First-principles data

| Crystal | Space group | System | Theory | Remark | Result |
|---|---|---|---|---|---|
| Zr3O | P6322 | Nb substituting for Zr, 1 in 18 | GGA-PBEsol | - | mean density of states in a window of roughly ±0.4 eV centred on EF 0.688 states/eV per atom |
| BaMgPt2Ga2 | C2/m, no. 12 | - | r²SCAN | - | mean density of states in a window of roughly ±0.4 eV centred on EF 0.422 states/eV per atom |
| In3NPSb | Cm, no. 8 | neutral antimony vacancy defect (site 2 of 2), 36-atom cell | r2SCAN+SOC | - | mean density of states in a window of roughly ±0.4 eV centred on EF 0.137 states/eV per atom |
| LiY3 | P6_3/mmc, no. 194 | - | r2SCAN-L | - | mean density of states in a window of roughly ±0.4 eV centred on EF 1.606 states/eV per atom |
| ordered NbMo0.5W0.5O5 | P-4m2, no. 115 | - | r²SCAN | - | mean density of states in a window of roughly ±0.4 eV centred on EF 0.297 states/eV per atom; mixing energy relative to NbMoO5 and NbWO5 in the P4/nmm structure -2.546 meV/atom |
| ordered NbWS3.5Te0.5 | P3m1, no. 156 | antimony incorporated on the niobium sublattice (3-fold site), 16.7% Sb | GFN1-xTB (tight binding) | doubtful: it relaxed to a cell whose proportions differ from the given one's by over 8% | mean density of states in a window of roughly ±0.4 eV centred on EF 0.487 states/eV per atom |
| Zr2Cu2P3 | P-1 | neutral P interstitial, 28-atom cell | LDA | - | mean density of states in a window of roughly ±0.4 eV centred on EF 0.361 states/eV per atom |
| ordered TiTa0.5Nb0.5C2 | Pmmm, no. 47 | neutral carbon vacancy defect (next to 2 Nb, 2 Ta and 2 Ti), 32-atom cell | GGA-PBEsol | - | mean density of states in a window of roughly ±0.4 eV centred on EF 0.289 states/eV per atom |